Formula; Symmetry; Method; Remark; Mixing enthalpy with respect to Immm Sr₂CuO₃ and Immm Pb₂CuO₃ [meV atom⁻¹]
SrPbCuO3; C2/c; GGA-PBEsol; doubtful: the cell and its end members may not have kept one structure; -17.18